Computed values

1. gas-phase reaction Zr(NHEt)(NMe2)3 → Zr(NH2)(NMe2)3 + C2H4: CCSD(T)//PBE0-D3(BJ) (remark: not checked against measurements) ΔH(298 K) of reaction 64.3 kJ/mol
2. oxidative addition reaction CuCl + H2O → CuH(OH)Cl in the gas phase: ωB97M-V//ωB97X-D3(BJ) (remark: this method missed its lab check on transition metals' reaction enthalpies; a species has a lower, rearranged form; a species is a high-lying triplet, not what would really form) molar reaction enthalpy ΔrH at T = 298 K 257.8 kJ/mol, ΔG_rxn (100 °C, 1 bar) 294.5 kJ/mol, ΔG_rxn (200 °C, 1 bar) 304.4 kJ/mol, ΔG_rxn (300 °C, 1 bar) 313.9 kJ/mol, ΔG_rxn (400 °C, 1 bar) 323.3 kJ/mol